Computed values

Q: What does r²SCAN+rVV10 give for α-GaLiO2 in R-3m, No. 166?
A: The calculated minimum direct band gap is 5.12 eV.
In the lab, GaLiO2 (orthorhombic, Pna21) shows a band gap of 5.6 eV.

Q: What does hybrid DFT (HSE06) give for Al2MgSi10O24 in Cm, No. 8?
A: The calculated minimum direct band gap is 6.65 eV.

Task: estimate the hybrid DFT (HSE06) result for Ba4Ge2Te3 in F-43m, No. 216.
Answer: calculated minimum direct band gap 0.49 eV and calculated Eg^SOC 0.18 eV

Q: What does hybrid DFT (HSE06) give for yttrium gallium oxide (Y4Ga2O9) in P2_1/c, No. 14?
A: The calculated minimum direct band gap is 5.22 eV and the formation energy with respect to competing phases is 25 meV/atom.

Q: What does hybrid DFT (HSE06) give for GaSbO4 in P-42_1m, No. 113?
A: The calculated minimum direct band gap is 3.09 eV and the calculated Eg^SOC is 3.09 eV.

Q: What does hybrid DFT (HSE06) give for ordered Na0.75Li0.25CO2 in P1, No. 1?
A: The calculated minimum direct band gap is 5.15 eV.

Task: estimate the DFT (r2SCAN) result for Cs3Ta2As4O12Cl in R-3.
Answer: calculated minimum direct band gap 3.82 eV

Task: estimate the hybrid DFT (HSE06) result for lanthanum lutetium chromium oxide (LaLu3Cr6O24) in P-1, No. 2.
Answer: calculated minimum direct band gap 3.97 eV